According to r²SCAN, GaAl3N4 in P3m1 has a density ρ of 4.03 g cm⁻³, an energy above the convex hull of competing phases of 5 meV/atom and a cohesive energy of 5.48 eV atom⁻¹.

According to r²SCAN, MnCs4S4 in P2/m has a density ρ of 3.57 g cm⁻³, an energy above the convex hull of competing phases of 84 meV/atom and a cohesive energy of 3.14 eV atom⁻¹.